{"formula": "Bi4 O7", "sg": "P2₁2₁2₁", "xc": "r2SCAN+rVV10", "calculated density [g/cc]": 9.42, "formation energy with respect to competing phases [meV/atom]": 13, "E_coh per atom [eV atom⁻¹]": 3.99}
{"formula": "La1 P1 S4", "sg": "P2₁/c", "xc": "r2SCAN+rVV10", "calculated density [g/cc]": 3.58, "formation energy with respect to competing phases [meV/atom]": 64, "E_coh per atom [eV atom⁻¹]": 4.61}
{"formula": "Al1 F5 Pb1", "sg": "P4", "xc": "r²SCAN", "calculated density [g/cc]": 5.59, "E_coh per atom [eV atom⁻¹]": 4.82}
{"formula": "Al3 I1 Mg1 Te4", "sg": "P3m1", "xc": "r2SCAN+rVV10", "calculated density [g/cc]": 4.33, "formation energy with respect to competing phases [meV/atom]": 17, "E_coh per atom [eV atom⁻¹]": 3.38}
{"formula": "Ca1 Cd2 O6 Te1", "sg": "P2₁/c", "xc": "r²SCAN", "calculated density [g/cc]": 6.37, "formation energy with respect to competing phases [meV/atom]": 3, "E_coh per atom [eV atom⁻¹]": 4.10}
{"formula": "K2MgH2F2", "sg": "I4/mmm", "xc": "r2SCAN+rVV10", "calculated density [g/cc]": 2.21, "formation energy with respect to competing phases [meV/atom]": 9, "E_coh per atom [eV atom⁻¹]": 3.34}
{"formula": "Cu2 Ga1 K1 S3", "sg": "Ama2", "xc": "r²SCAN", "calculated density [g/cc]": 3.87, "formation energy with respect to competing phases [meV/atom]": 110, "E_coh per atom [eV atom⁻¹]": 3.61}
{"formula": "cesium lead fluorocarbonate", "sg": "P6̄m2", "xc": "r²SCAN", "calculated density [g/cc]": 5.50, "formation energy with respect to competing phases [meV/atom]": -22, "E_coh per atom [eV atom⁻¹]": 4.86}
{"formula": "K2NiF4-type Rb₂MgF₄", "xc": "r2SCAN+rVV10", "calculated density [g/cc]": 4.06, "formation energy with respect to competing phases [meV/atom]": -8, "E_coh per atom [eV atom⁻¹]": 4.42}
{"formula": "B2 YZn", "xc": "r²SCAN", "calculated density [g/cc]": 5.65, "formation energy with respect to competing phases [meV/atom]": -22, "E_coh per atom [eV atom⁻¹]": 3.18, "DOS at E_F [per eV per atom]": 0.95}
{"formula": "ordered ZrTe₀.₅Se₀.₅", "sg": "P6̄m2", "xc": "optB86b-vdW", "calculated density [g/cc]": 7.40, "formation energy with respect to competing phases [meV/atom]": 22, "DOS at E_F [per eV per atom]": 0.12}
{"formula": "lithium hydrogen phosphate", "sg": "Pmn2₁", "xc": "r²SCAN", "calculated density [g/cc]": 2.31, "formation energy with respect to competing phases [meV/atom]": 30, "E_coh per atom [eV atom⁻¹]": 4.77}
{"formula": "Ce1 Na2 Se3", "sg": "Cmmm", "xc": "r2SCAN+rVV10", "calculated density [g/cc]": 4.15, "formation energy with respect to competing phases [meV/atom]": 68, "E_coh per atom [eV atom⁻¹]": 4.05}
{"formula": "CrB-type strontium monogermanide", "sg": "Cmcm", "xc": "GGA-PBEsol", "calculated density [g/cc]": 4.77, "DOS at E_F [per eV per atom]": 0.35}
{"formula": "Zr2TaCN2", "sg": "P-3m1", "xc": "r²SCAN", "calculated density [g/cc]": 9.42, "E_coh per atom [eV atom⁻¹]": 7.44, "DOS at E_F [per eV per atom]": 0.29}
{"formula": "Ca1 S3 Th2", "sg": "I4/mmm", "xc": "r2SCAN+rVV10", "calculated density [g/cc]": 7.21, "formation energy with respect to competing phases [meV/atom]": 45, "E_coh per atom [eV atom⁻¹]": 6.19, "DOS at E_F [per eV per atom]": 0.51}